Computed values

The (11-20) surface of Ti2In in P63/mmc (4.7 Å film) was studied in DFT-LDA, where its vacuum work function equals 4.30 eV. Within r2SCAN meta-GGA, a neutral Sc interstitial in Sc4AuGa3 in Pmm2 (32-atom cell) is found to have a largest atomic shift in the host crystal of 1.163 Å. Within MS-B86bl, the $\mathrm{Sr_{Ca}}$ defect in CaPd$_{6}$Bi intermetallic in P4/mmm (1 in every 4 substituted) (remark: doubtful: it includes the strain energy of another functional's geometry) is found to have a substitution energy of 0.77 eV. Within DFT (PBEsol), the (110) surface plane of V$_{2}$Mo intermetallic in I4/mmm (8.5 Å slab) is found to have a vacuum work function of 4.77 eV. The (11-20) surface of LiBa2AgP2 in P-6m2 (4.4 Å film) was studied in rev-vdW-DF2, where its calculated lowest direct band-gap energy E$_{dir}$ equals 0.545 eV. Pb substituting for Si (9-fold site) in BaRh6Si4 in P-6m2 (1 in 12) was studied in optB88-vdW (remark: doubtful: it includes the strain energy of another functional's geometry), where its substitution energy equals 3.97 eV. Within vdW-DF2, a free-standing 2D crystal of PtS$_{2}$Cl$_{2}$ in C2/m (N = 3 layers) is found to have an ionization potential (IP) of 7.03 eV. The $\mathrm{P_{O}}$ defect (site 1 of 2) in molybdenum dioxide (MoO$_{2}$) in R3m (1 in every 24 substituted) was studied in DFT-LDA, where its calculated width of the largest electronic gap close to E$_{F}$ equals 0.392 eV and its calculated highest occupied to lowest unoccupied eigenvalue gap equals 0.000 eV.